Computed values

At the r2SCAN level, orthorhombic AlSn$_{3}$Cu$_{2}$ (Fmm2) shows a volume of 19.1 Å^3/atom. According to GAM, rhombohedral cesium hexafluoroaurate(V) (R-3) (-2% biaxial strain in the (10-10) plane) has a calculated bandgap energy of 2.32 eV. According to LDA, rhombohedral AgCNS (R3m) (+1.5% uniaxial strain along [1-100]) has a ΔE vs. the undeformed cell of 0.121 meV atom⁻¹ and a uniaxial tensile stress (negative in compression) of 0.172 GPa. At the rVV10 level, monoclinic AsSCl (P2$_{1}$/m) shows a bulk modulus B$_{0}$ of 26 GPa. At the HISS level, rhombohedral Al$_{5}$P$_{3}$Sb$_{2}$ (R3m) shows a calculated direct band gap of 1.686 eV. According to MACE-MPA-0 (machine-learned potential), SrNb2Si2C (P4/mmm) has a bulk modulus B$_{0}$ of 119 GPa. At the PBEsol level, hexagonal TiAg$_{2}$ (P6/mmm) shows an isotropic aggregate V$_{P}$ of 4.614 km s⁻¹, a transverse acoustic velocity v$_{T}$ in polycrystalline form of 2.205 km s⁻¹ and a θ$_{D}$ from elastic constants of 290.3 K. According to TPSS, monoclinic Au$_{2}$CdSiSeS$_{2}$Te (Cm) (remark: doubtful: it includes the strain energy of another functional's geometry) has a formation energy referenced to the Cm phases of Au$_{2}$CdSiS$_{3}$Te and Au$_{2}$CdSiSe$_{3}$Te of 0.759 meV atom⁻¹. According to HSE06, cubic LiMoOsAl (F-43m) (-1.2% biaxial strain in the (001) plane) has a calculated bandgap energy of 0.00 eV. At the PET-MAD-S 1.6 (machine-learned potential) level, BaPdBi2 (Cmcm) shows a heat of formation of -0.78 eV per atom. At the HSE06 level, tetragonal Cu$_{2}$HgPbS$_{4}$ (I-42m) (at 2 GPa) shows a lowest zone-center optical phonon frequency (negative if imaginary) of 44.53 cm-1. At the PBEsol level, monoclinic Ca$_{3}$Cd$_{2}$P$_{4}$ (C2/m) shows a heat of formation of -0.80 eV per atom. At the PET-OMAD-S (machine-learned potential) level, trigonal CsCu$_{3}$SSe (P3m1) shows a G$_{VRH}$ of 9.75 GPa, a VRH Young's modulus of 24.79 GPa, a single-crystal elastic constant C11 of 37.30 GPa, a single-crystal elastic constant C12 of 11.32 GPa, a single-crystal elastic constant C13 of 13.05 GPa and a single-crystal elastic constant C33 of 19.82 GPa. According to MACE-MPA-0 (machine-learned potential), Y3PBi2 (P-3m1) has a lowest zone-center optical phonon frequency (negative if imaginary) of 68.62 cm-1. At the SevenNet-0 (machine-learned potential) level, rhombohedral Ga$_{5}$AlP$_{2}$As$_{4}$ (R3) (+2.4% uniaxial strain along [1-100]) (remark: without LO-TO splitting) shows a maximum zone-center phonon frequency (no LO-TO splitting) of 364 cm-1. According to PET-MAD-S 1.6 (machine-learned potential), ScCu4Cd (F-43m) (-2.4% biaxial strain in the (110) plane) has a lowest zone-center optical phonon frequency (negative if imaginary) of 115.3 cm-1. According to MACE-MPA-0 (machine-learned potential), orthorhombic Cu$_{2}$HgSnS$_{2}$Te$_{2}$ (Fmm2) has a volume of 26.4 Å^3/atom. According to r2SCAN, tetragonal Ca$_{5}$Se$_{4}$Te (I4/m) (-1% biaxial strain in the (001) plane) has an ε(0) of 11.4. According to rVV10, monoclinic SbS$_{2}$ (C2/m) (+1% biaxial strain in the (001) plane, other dimensions held) has a ΔE vs. the undeformed cell of 1.344 meV atom⁻¹ and an average in-plane stress (tensile positive) of 0.860 GPa. According to r2SCAN, WTi2O6 (C2) has a total magnetic moment per atom of 0.22 μB per atom. According to vdW-DF2, tetragonal Ru$_{2}$GaP (P4/mmm) has a bulk modulus B$_{0}$ of 163 GPa. At the PBEsol level, orthorhombic TiTaRuAl$_{3}$ (Amm2) shows an isotropic aggregate V$_{P}$ of 5.787 km s⁻¹, a transverse acoustic velocity v$_{T}$ in polycrystalline form of 2.996 km s⁻¹ and a θ$_{D}$ from elastic constants of 403.5 K. At the PBEsol level, In3PO7 (R3m) shows a G$_{VRH}$ of 23.90 GPa, a VRH Young's modulus of 66.98 GPa, a single-crystal elastic constant C11 of 118.4 GPa, a single-crystal elastic constant C12 of 91.23 GPa and a single-crystal elastic constant C13 of 119.0 GPa. According to PET-MAD-S 1.6 (machine-learned potential), trigonal ScAl$_{2}$Si$_{2}$ (P-3m1) has a single-crystal elastic constant C44 of 61.99 GPa, a Poisson's ratio ν$_{H}$ in the Hill approximation of 0.280, an isotropic aggregate V$_{P}$ of 7.105 km s⁻¹, a transverse acoustic velocity v$_{T}$ in polycrystalline form of 3.929 km s⁻¹ and a θ$_{D}$ from elastic constants of 493.5 K.